a free-standing (001) film of 2 cation layers cut from polar orthorhombic (Pca21) Hf0.5Zr0.5O2, polar axis c, Hf and Zr in alternate planes, in-plane lattice relaxed, with areas as cut, bare, faces named by its polarization as cut by r2SCAN+rVV10 (remark: not checked against measurements; the film left that phase as it relaxed, and what it became depends on the search; the k-mesh can miss a band edge) → ionization energy at the positive polar face 8.66 eV, ionization energy (IE) at the face with negative polarization charge 8.66 eV, electron affinity of the positive polar surface 3.35 eV, electron affinity (EA) on the face with negative polarisation charge 3.35 eV, theoretical band-gap energy (counting any surface states) 5.3 eV
vacuum-separated ZrO$_2$ (010) slab containing 6 cation layers and constructed from the monoclinic structure (space group P21/c), with 1 × (O added as a peroxide) on each face per 27 Å² cell by HSE06 on r2SCAN+rVV10 geometries (remark: this method missed its lab check; the k-mesh can miss a band edge) → mean bulk-based ionization potential (IP) of the top and bottom surfaces 8.85 eV
a free-standing (110) film of 5 cation layers cut from monoclinic (P21/c) HfO2, bare by r2SCAN+rVV10 (remark: not checked against measurements; the k-mesh can miss a band edge) → IE (higher-E$_{vac}$ face) 5.67 eV, ionization energy of the surface with the lower vacuum level 5.63 eV, electron affinity χ on the side with the higher vacuum level 1.81 eV, EA (lower-vacuum-level face) 1.77 eV, theoretical band-gap energy (counting any surface states) 3.9 eV